Computed values

Formula	Symmetry	System	Theory	Remark	Result
Cr-doped tetragonal (P42/nmc) HfO2 with Cr on 12.5% of cation sites and compensating vacancies on 3.12% of O sites	-	fully relaxed, single Hf28Cr4O62 SQS	r²SCAN	the same calculation in r2SCAN+rVV10 missed its lab check; the tetragonal cell is distorted, and is tetragonal only on average	total energy relative to the ferroelectric orthorhombic phase (Pca21) 1.8 meV per formula unit
clean monoclinic HfO2(-111)	-	reaction TiCl4 → TiCl3* + Cl* (dissociative adsorption), 1.31 nm² surface cell	r²SCAN+rVV10	-	saddle-point distance R(Ti···O) of the bond formed in the reaction 2.11 angstrom; saddle-point distance R(Cl···Hf) of the bond formed in the reaction 2.50 angstrom; TS bond length of the scissile Ti-Cl bond 3.58 angstrom
Cu	Fm-3m	randomly placed Mo atoms on Cu sites, 12.0 per 100 lattice sites, begun with parallel moments, atoms at rest, averaged over directions	PBEsol + Kubo-Greenwood	relaxed without spin	residual resistivity ρ_↑ of the spin channel parallel to the initial magnetic moments 270 micro-ohm cm; residual electrical resistivity of the down-spin subband alone (initial moments taken as spin up) 270 micro-ohm cm
α-gallium nitride	-	W interstitial defect, charge +2, spin 1, about Cs symmetry, nucleus: Ga with 4 N at 1.92 to 1.97 Å, 3.29 Å from the atom with the most spin, mean of 2 alike	DD-PBE0 on HSE06 geometries	-	spin-up minus spin-down electron count in the atom's Voronoi cell 0.012 electrons
clean Si(001)-2×1	-	band of the Ge-H stretch of GeH bonded to three Si (one mode per cell) at the reacting site after the step H2O(g) → OH* + H* (at neighbouring atoms of two dimers in one row (bare Ge and bare Ge)), 2.4 nm² cell	r²SCAN+rVV10	the product may have lower forms	harmonic vibrational wavenumber ν̃ 2100 cm-1; 0→1 transition wavenumber (Morse oscillator estimate) 2021 cm-1; harmonic frequency ω of the deuterated analog (D for H) 1495 cm-1
α-alumina	R-3c, no. 167	C substitutional on Al, total magnetic moment 1 μB for q = 0 and 0 μB for q = -1	DD-r²SCAN	it has rearranged away from the named sites; such barriers missed their lab check, and real ones can be far lower	electron capture barrier Eb (classical, CCD, initial charge state q = 0) 0.19 eV; Marcus electron-capture barrier, q = 0 0.09 eV; height of the crossing point above the initial-state minimum in the configuration coordinate diagram, hole capture at q = -1 1.82 eV; nonradiative hole capture barrier in the Marcus approximation, charge state -1 before capture 0.98 eV
wurtzite Al0.67Sc0.33N(0001) film sandwiched between two Pt(111) electrodes under short-circuit boundary conditions	-	8 cation planes, ordered alloy, rarer cation in zigzag chains, fcc Pt strained to fit, abrupt single-domain slab, top electrode terminated by an Ti plane in place of its first Pt plane, P pointing away from the top interface	PBEsol on r²SCAN+rVV10 geometries	the same calculation in HSE06 missed its lab check; an electrode reconstructed	electron barrier Φe at the interface with negative bound polarization charge 0.42 eV; Schottky barrier for electrons ΦBn (P toward the contact) 1.95 eV; EF − EV at the interface that the polarisation points away from 2.51 eV; hole injection barrier at the electrode to which the polarization points 0.98 eV
Y(OH)2(H2O)-OY(OH)2(H2O)(aq)	-	prior to attack on the bond marked by the dash	B3LYP-D4/C-PCM	-	Y–O distance to the leaving group 2.226 angstrom
α-gallium oxide	R-3c, no. 167	Zn interstitial defect, q = +2, n_def = 1 × 10²⁰ cm⁻³, no scattering by free carriers	PBEsol (partly with r²SCAN force constants) + T-matrix and Boltzmann transport	the same calculation in r2SCAN missed its lab check on dopants that give free carriers; the defect's scattering is probably a little low	mean phonon-defect scattering rate τ⁻¹ at 1.5 THz from the force-constant perturbation VK alone 6.1 ns⁻¹; mean phonon-defect scattering rate τ⁻¹ at 2 THz from the force-constant perturbation VK alone 22 ns⁻¹; mean phonon-defect scattering rate τ⁻¹ at 3 THz from the force-constant perturbation VK alone 160 ns⁻¹; mean phonon-defect scattering rate τ⁻¹ at 4 THz from the force-constant perturbation VK alone 130 ns⁻¹; mean phonon-defect scattering rate τ⁻¹ at 6 THz from the force-constant perturbation VK alone 140 ns⁻¹; mean phonon-defect scattering rate τ⁻¹ at 8 THz from the force-constant perturbation VK alone 200 ns⁻¹
a-In–Ga–Zn–O with cation ratio In:Ga:Zn = 3:1:1	-	O atom (bonded to 3 In and 1 Ga; 3.95 Å from the defect) at an O vacancy holding two H (charge 0; as two H on metals; the missing O was bonded to 2 In and 1 Ga; nearest metals In at 1.8 Å, Ga at 2.0 Å, In at 2.9 Å, Zn at 3.1 Å and In at 3.3 Å)	LAK on r²SCAN geometries	such values missed their lab check; a learned potential made the glass; includes a lasting rearrangement of the glass	nuclear quadrupole coupling constant C_Q of ¹⁷O -2.22 MHz
a shorted capacitor of wurtzite Al0.67Sc0.33N (0001) between Ru(0001) electrodes	-	8 cation planes thick, ordered alloy with zigzag chains of the rarer cation, hcp Ru strained to fit the film, abrupt single-domain model, with 1/3 N removed for each outermost cation at its top interface, polarized toward the top interface, planes counted from the interface that the polarization points away from	r²SCAN+rVV10	not checked against measurements	layer-resolved out-of-plane cation–anion polar shift (cation layer 1) 0.48 angstrom; layer-resolved out-of-plane cation–anion polar shift (cation layer 2) 0.48 angstrom; layer-resolved out-of-plane cation–anion polar shift (cation layer 3) 0.49 angstrom; layer-resolved out-of-plane cation–anion polar shift (cation layer 4) 0.49 angstrom; layer-resolved out-of-plane cation–anion polar shift (cation layer 5) 0.49 angstrom; layer-resolved out-of-plane cation–anion polar shift (cation layer 6) 0.49 angstrom
amorphous Ga-Zn oxide (Ga:Zn = 2:1)	-	O atom (neighbours Ga at 1.87 Å (which has 3 O), Zn at 1.87 Å (4 O), Zn at 1.96 Å (4 O); 3.17 Å from the defect) at an O vacancy holding one H (charge 0; as H on metal; the missing O was bonded to 3 Ga; nearest metals Ga at 1.7 Å, Ga at 2.0 Å, Ga at 2.0 Å, Zn at 3.5 Å and Ga at 3.5 Å)	LAK on r²SCAN geometries	not checked against measurements; a learned potential made the glass; this form is never the stable one in HSE06	¹⁷O isotropic hyperfine coupling constant -72.2 MHz; smallest-magnitude ¹⁷O A-tensor principal component -59.0 MHz; principal ¹⁷O hyperfine coupling constant of intermediate magnitude -59.3 MHz; largest-magnitude ¹⁷O A-tensor principal component -98.4 MHz
Si on Ta's site in a stack of amorphous Ta2O5 between TiN(001) electrodes with 5.2 more O per nm²	-	2.7 Å from the electrode's outer plane at interface 1, at a site bonded to 1 N + 6 O, 8.6×10¹³ per cm²	LAK	one site in one model; only its sign was checked against measurements	Δφbn (positive if EWF rises) -0.15 eV
the reaction MoCl4* → MoCl3* + Cl* on Si-terminated Mo3Si(110) precovered with 5.9 I per nm²	-	1.35 nm² cell	optB88-vdW//rev-vdW-DF2	the same calculation in rev-vdW-DF2 missed its lab check on clean surfaces' barriers; it binds differently on the clean surface	ΔEa,app (covered − clean), with gas-phase reference states 3.41 eV
cubic gallium arsenide	-	Si–Ga complex (Si_As–Ga_As), charge +1, spin 1, about Cs symmetry, nucleus: Ga with 3 As at 2.43 to 2.46 Å and 1 Ga at 2.58 Å, 2.58 Å from the atom with the most spin	PBEsol on HSE06 geometries	the ground state is unsure; a mean over unlike nuclei or directions; not a gapped ground state in this method	spin-up minus spin-down electron count in the atom's Voronoi cell 0.115 electrons
AlNTi2	P63/mmc, no. 194	Cd diffusion via vacancies, substitutional on the Al site, paired with V_Al	optB86b-vdW on r²SCAN geometries	not checked against measurements; activation energies built on it missed their lab check	barrier to migration parallel to the (001) plane 0.71 eV; energy of the highest solute–vacancy exchange transition state above the lowest-energy solute–vacancy pair 0.63 eV